Simulation summary

a-Si3N4 with 4.3 NH2/nm² and 4.3 NH/nm², surface N atom (bonded to 2 Si; accepting an H bond from N; 1.8 Å below the adsorbate-free surface's top heavy atom) beside intact adsorbed BuNH2, surface concentration Γ = 0.86 nm⁻² | r2SCAN ΔSCF on r2SCAN+rVV10 geometries (remark: its lab check passed, but had no case like this; one small patch, and a learned potential made the glass; the surface is metastable, as it has a lower form; a bond of the surface opens) | core-level N 1s binding energy (from the vacuum level of the adsorbate-free surface, calibrated to one measured line): 399.43 eV | core-level N 1s binding-energy shift (relative to the substrate's own line): -1.59 eV | initial-state part of the N 1s shift (relative to the substrate's own line): -1.48 eV | final-state (screening) part of the N 1s shift (relative to the substrate's own line): -0.11 eV